DFT results

Formula & Space group & Method & Remark & Relative energy E$_{rel}$ (reference: F$\bar{4}$3m structure) [meV per atom] \\
\hline
tetragonal CuMgP & P4/nmm & RPA@r²SCAN & - & -47.75 \\
hexagonal PtTiSi & P$\bar{6}$2m & MS1 & - & -10.99 \\
hexagonal PtHfSi & P$\bar{6}$2m & DFT (r2SCAN) & doubtful & 18.03 \\
orthorhombic PtHfGe & Pnma & PET-MAD-S 1.6 (machine-learned potential) & - & 107.5 \\